DFT results

r2SCAN+SOC gives La3RhAg2In3 (P-62m) (remark: doubtful: it includes the strain energy of another functional's geometry) a ΔH_f of -0.60 eV atom⁻¹.
MS1 gives a carbon substitutional on oxygen in anti-ThCr2Si2-type BiLa2O2 (1 in 10) a density of states N(E) averaged over approximately E_F ± 0.4 eV of 0.296 states/eV per atom.
BEEF-vdW gives Hf4Ta3MoGe4 (Pm) a density of states N(E) averaged over approximately E_F ± 0.4 eV of 0.407 states/eV per atom and an energy relative to the composition-weighted average of HfMoGe and HfTaGe in their Pnma forms of -21.76 meV atom⁻¹.
HSE predicts that Fe5Ge (#164) has a magnetic moment per atom of 2.30 μB/atom.
MACE-MPA-0 (machine-learned potential) gives Al2InPtSn2Sr3 (#38) an incompressibility of 48 GPa.
GGA-PBEsol predicts that HfNi2Si2Ti (#115) has a ρ of 7.467 g/cm³, a nearest-neighbor distance averaged over all atoms of 2.424 Å, an average distance between Ti and its 4 nearest neighbours of 2.401 Å and an average distance between Hf and its 4 nearest neighbours of 2.470 Å.
PBEsol+DMFT predicts that NbSi4Ti(001) surface (#12) (14.3 Å film) has a largest local d moment surviving at long times in the paramagnet of 0.177 μB, an instantaneous d-shell moment (maximum over sites) of 1.740 μB and a m*/m_band of 1.096.
GAM gives Au2In(101) surface (#140) (11.4 Å film) a density of states N(E) averaged over approximately E_F ± 0.2 eV of 0.391 states/eV per atom.
WC predicts that Al4Ca2Ga3Mg (#115) has a density of states N(E) averaged over approximately E_F ± 0.4 eV of 0.298 states/eV per atom.
PBEsol+SOC gives AlCoMn2 (#99) a density of states N(E) averaged over approximately E_F ± 0.2 eV of 0.928 states/eV per atom, a largest single-site spin moment (m_max) of 2.833 μB and a largest magnitude of the atomic orbital moment μ_L of 0.039 μB.
HSE predicts that Ba3In4P4Sr (#107) has a volume of 32.3 A^3/atom.
HSE predicts that neutral antisite sulfur on the selenium sublattice (site 1 of 2) in Pb7S4Se3 (#12) (42-atom cell, from the pure elements) has a ΔE_f of 0.09 eV.
v2-sregTM gives a neutral Au-on-Al antisite (next to 2 Al) in La3AuAl3 (C2/m) (42-atom cell) a density of states N(E) averaged over approximately E_F ± 0.4 eV of 0.673 states/eV per atom.
r²SCAN predicts that the neutral sulfur self-interstitial in CoNi5S8 (#119) (28-atom cell) has a density of states N(E) averaged over approximately E_F ± 0.4 eV of 0.543 states/eV per atom.
optB88-vdW gives BIr4Mg2Sc2(101) surface (#139) (14.0 Å film) (remark: doubtful: it includes the strain energy of another functional's geometry) a surface energy of 1.55 J m⁻².
GGA-PBEsol gives CuIr2Ni (#25) a calculated energy band gap of 0.00 eV.